DFT results

Task: estimate the HISS result for a (100)-oriented surface of TiCu₂ (Cmcm) (d_slab = 3.9 Å) (remark: doubtful: it includes the strain energy of another functional's geometry).
Answer: E_surf 1.97 J m-2

Task: estimate the SOGGA result for a (11-20)-oriented surface of Cd₂SnS₂Se (P3m1) (d_slab = 4.0 Å) (remark: doubtful: it includes the strain energy of another functional's geometry).
Answer: E_surf 0.26 J m-2

Q: What does PBEsol give for the (010) surface of In2Ga3P4As (Cm) (8.0 Å film)?
A: The E_surf is 0.70 J m-2.

Q: What does MACE-MPA-0 (machine-learned potential) give for a (110)-oriented surface of YTi₂Co₃ (P4/mmm) (d_slab = 4.2 Å)?
A: The E_surf is 1.27 J m-2.